Calculated properties

PbCdSeTe (R3m) / SevenNet-0 (machine-learned potential) / shear modulus (Hill average): 14.84 GPa / Young's modulus (Hill average): 40.06 GPa / elastic constant C11: 58.86 GPa / elastic constant C12: 35.71 GPa / elastic constant C13: 35.29 GPa / elastic constant C33: 69.72 GPa
Y2ScInN4 (C2/m), (010) surface, 6.7 Å film / HSE03 / calculated smallest direct gap: 1.599 eV